Calculated properties

compound  space group  system  functional  remark  formation energy [eV]
monoclinic CuY2Se  No. 11  neutral Se vacancy, 32-atom cell, from the pure elements  HSE  doubtful: it includes the strain energy of another functional's geometry  4.4